α-quartz silicon(IV) oxide, H_i-Mg_Si complex, ground-state structure at each charge state q | r2SCAN (remark: the supercell may bias an open shell's anisotropy; not checked against measurements) | strain derivative of the formation energy in charge state 0 under tensile biaxial strain in the (001) plane -128 meV/% | rate of change of the formation energy with uniaxial-stress tensile strain along [100], q = 0, lowest value over orientations -84 meV/% | maximum ∂E_form/∂ε over orientations, uniaxial tension along [100] with lateral relaxation, charge state 0 -5 meV/%
monoclinic gallium sesquioxide, Zr_Ga-Li_Ga complex, ground-state structure at each charge state q | r2SCAN (remark: the supercell may bias an open shell's anisotropy; not checked against measurements) | change in formation energy per unit tensile biaxial strain in the (001) plane for charge state +1 with the Fermi level at the valence band maximum -191 meV/% | strain sensitivity of the charged-state formation energy at the VBM, q = +1, uniaxial tensile stress along [100], signed per unit tensile strain -60 meV/%
monoclinic hafnium(IV) oxide (P21/c, No. 14), W_Hf-La_Hf complex, ground-state structure at each charge state q | DD-r2SCAN (remark: the supercell may bias an open shell's anisotropy; not checked against measurements) | strain derivative of the formation energy in charge state 0 under tensile biaxial strain in the (001) plane -183 meV/% | strain derivative of the defect formation energy under uniaxial tension along [100], charge state 0 -63 meV/%
monoclinic zirconium(IV) oxide, Y_Zr-Ta_Zr complex, ground-state structure at each charge state q | DD-r2SCAN (remark: the supercell may bias an open shell's anisotropy; not checked against measurements) | change in formation energy per unit tensile biaxial strain in the (001) plane for charge state +1 with the Fermi level at the valence band maximum -39 meV/% | strain sensitivity of the charged-state formation energy at the VBM, q = +1, uniaxial tensile stress along [100], signed per unit tensile strain 1 meV/%
alpha-Al2O3 (R-3c), C on Al's site next to Cl on O's site, in its lowest form at each charge | DD-r2SCAN (remark: the supercell may bias an open shell's anisotropy; not checked against measurements) | change in formation energy per unit tensile biaxial strain in the (001) plane for charge state +1 with the Fermi level at the valence band maximum -230 meV/% | strain derivative of the defect formation energy for uniaxial stress along [100] (tensile strain positive), charge state +1, E_F at the VBM, minimum over defect orientations -130 meV/% | upper limit over orientations of the formation energy vs. tensile strain slope, uniaxial stress along [100], charge +1, Fermi energy at the valence band edge -32 meV/%
A-lanthanum sesquioxide, V_O-F_O complex, ground-state structure at each charge state q | HSE06 (remark: the spin is unsure; the supercell may bias an open shell's anisotropy; not checked against measurements) | change in formation energy per unit tensile biaxial strain in the (001) plane for charge state -2 with the Fermi level at the valence band maximum -186 meV/% | strain derivative of the defect formation energy for uniaxial stress along [100] (tensile strain positive), charge state -2, E_F at the VBM, minimum over defect orientations -39 meV/% | upper limit over orientations of the formation energy vs. tensile strain slope, uniaxial stress along [100], charge -2, Fermi energy at the valence band edge -17 meV/%